Simulation summary

[DFT (PBE)] Hf2CN (#166), neutral nitrogen vacancy, 28-atom supercell: mean density of states in a window of roughly ±0.4 eV centred on EF = 0.215 states/eV per atom
[DFT-LDA] VNiSi (#216): mean density of states in a window of roughly ±0.2 eV centred on EF = 1.404 states/eV per atom, mean Fermi velocity ⟨vF⟩ = 1.348 10⁵ m/s, spin polarization near the Fermi level = 75.88 %, largest on-site spin moment = 0.705 μ_B
[PBE+D3(BJ)] W4S5Se3 (#1), neutral tungsten vacancy (site 1 of 4), 24-atom supercell, elemental reference states: energy of formation = 5.22 eV
[revPBE] RuIrCu6Al8 (#65) (remark: doubtful: it includes the strain energy of another functional's geometry): enthalpy of formation = -0.38 eV/atom
[WC] 1T-TiSe2 (P-3m1): mean density of states in a window of roughly ±0.2 eV centred on EF = 0.321 states/eV per atom, mean Fermi velocity ⟨vF⟩ = 4.246 10⁵ m/s
[r2SCAN meta-GGA] Ga4AlAs5 (010) surface (#8), 6.0 Å thick: CBM depth below vacuum = 4.88 eV
[MACE-MPA-0+D3(BJ) (machine-learned potential)] Bi3SbTe6 (#8), isolated sheet, 2-layer-thick film: energy of cleavage = 0.48 J/m²
[PBE+D4] Si2AsP (#8): hole eff. mass (directional harmonic avg.) = 0.459 m_e
[DFT-LDA] Ga2PSb (#122): enthalpy of formation = -0.26 eV/atom
[DFT (PBEsol)] Li3Al2 (R-3m), Sn substituting for Al, under +1% of biaxial strain in the (0001) plane ({111} on the underlying cubic axes), 1 in 14: unit-cell edge length a = 4.486 Å, c lattice constant = 14.15 Å, average nearest-neighbor distance at the 14-coordinate dopant site = 2.995 Å, change in average atomic volume = 0.419 %
[DFT (PBEsol)] Y3In2Al2GaN8 (Cm): volume = 11.9 Å^3/atom
[PBE+D3(BJ)] AlB5N5As (#1) (remark: doubtful: it relaxed to a cell whose proportions differ from the given one's by over 8%): volume = 12.3 Å^3/atom
[SevenNet-l3i5 (machine-learned potential)] YAlO3 (11-20) surface (#167), 8.0 Å thick: surface energy per unit area = 1.20 J/m²
[PET-OMAD-S (machine-learned potential)] TiMo3CN (#44): lowest Γ-point phonon frequency excluding acoustic modes (imaginary reported as negative) = 157.6 cm^-1
[DFT (PBEsol)] GeSi3 (P3m1), (11-20) surface, 7.7 Å film, hydrogen-capped: computed band gap = 1.59 eV
[DFT (PBE)] SnGe, (100) film, about 11 Å thick, with Pb for the outermost Sn: work function = 3.81 eV
[DFT-LDA] CuSnO2 (#99), gold atom occupying a copper lattice site, 1 in every 8 substituted (remark: doubtful: it includes the strain energy of another functional's geometry): substitution energy E_sub = 1.59 eV
[DFT (PBEsol)] ZrTiN2 (#10), hafnium atom occupying a zirconium lattice site (site 3 of 3), 12.5% Hf doping: unit-cell edge length a = 5.376 Å, b-axis length = 3.109 Å, c lattice constant = 10.27 Å, average nearest-neighbor distance at the 6-coordinate dopant site = 2.246 Å, change in average atomic volume = -0.153 %
[r2SCAN meta-GGA] Sr2TiRuO6 (#123), nitrogen atom occupying an oxygen lattice site (next to 2 Ru), 16.7% N doping: mean density of states in a window of roughly ±0.4 eV centred on EF = 0.207 states/eV per atom, spin polarization near the Fermi level = -27.28 %, total spin moment per cell = 0.562 μ_B, largest on-site spin moment = 0.306 μ_B
[PBE+D3(BJ)] 1T-SnSSe, isolated sheet, 3-layer-thick film (remark: doubtful): CBM depth below vacuum = 5.71 eV
[PBE+D3(BJ)] TiSnF8 (Cmmm): enthalpy of formation = -2.83 eV/atom
[DFT-LDA] alpha-quartz SiO2 (0001) surface, 9.2 Å thick: ionization potential (IP) = 8.67 eV; vs measured: SiO2 (amorphous): ionisation energy = 9.4 eV
[PET-OMat-S (machine-learned potential)] Ta3Nb3AsP5 (Cm): isotropic shear modulus μ (Hill approximation) = 107.6 GPa, Young's modulus (Voigt–Reuss–Hill average) = 271.9 GPa, Γ-point frequency of the computational cell's topmost phonon branch = 400.4 cm^-1, ΔE_mix vs. Cm TaNbP2 and Cm TaNbAs2 = 6.211 meV atom⁻¹, Voigt-Reuss-Hill Poisson ratio ν_VRH = 0.263, vL (polycrystal) = 6.127 km/s
[HSE06+D3(BJ)-ATM] W2MoSi6 (#21): computed direct band gap = 1.003 eV